Calculated properties

| Formula | System | Theory | Result |
|---|---|---|---|
| Al(C2H5)2(acac) adsorbed on Al-terminated RuAl(100) | acac: acetylacetonate | rev-vdW-DF2 | shortest bond from adsorbate C to surface Al 2.17 Å; shortest bond from adsorbate O to surface Al 1.92 Å; Al-C bond length within the adsorbate 1.99 Å; longest C-C bond length within the adsorbate 1.54 Å; longest Al-O bond length within the adsorbate 1.90 Å; longest C-O bond length within the adsorbate 1.49 Å |
| atomic C adsorbed on Al/Sc-terminated Al3Sc(111) precovered with 13.8 Al per nm² | 1.16 nm² cell | rev-vdW-DF2 | shortest bond from adsorbate C to surface Al 1.93 Å; shortest bond from adsorbate C to surface Sc 2.44 Å |